First-principles data

An In atom (neighbours O at 2.07, 2.08, 2.14, 2.15 and 2.22 Å; nearest metal Zn at 2.98 Å; 6.47 Å from the defect) at an O vacancy holding one H (charge 0; as H on metal; the missing O was bonded to 2 Ga and 1 Zn; nearest metals Ga at 1.7 Å, Zn at 2.0 Å, Ga at 2.3 Å, Zn at 3.0 Å and Zn at 3.4 Å) in a-InGaZnO₄ (low density, 5.24 g/cc) was studied in LAK on r²SCAN geometries (remark: not checked against measurements; a learned potential made the glass; it may ionize in a larger cell; the isotropic part lacks core polarization; this form is never the stable one in HSE06), where its isotropic ¹¹⁵In HFCC equals 66.0 MHz, its ¹¹⁵In hyperfine coupling tensor principal component (smallest in magnitude) equals 64.0 MHz, its ¹¹⁵In A-tensor principal value (middle by absolute value) equals 64.6 MHz and its ¹¹⁵In hyperfine coupling tensor principal component (largest in magnitude) equals 69.5 MHz.